Computed values

According to DFT (PBEsol), InGa5P3Sb3 (space group Pm) has a volume of 25 Å^3/atom. According to DFT (r2SCAN), HfCoNiSi2(010) surface (space group C2/m) (7.4 Å thick) has a work function φ of 4.7 eV. According to DFT (PBEsol), an atomically thin sheet of MoSSe has a lattice parameter a of 3.202 angstrom and a vertical distance between the top and bottom atoms of 3.225 angstrom. According to MEAM (force field), FePd (space group R-3m) has a volume of 14 Å^3/atom.